First-principles data

Formula & Symmetry & System & Theory & Ionization energy [eV] \\
\hline
Cd$_{4}$OS$_{3}$ & I-42m & (102) face & r²SCAN & 6.17 \\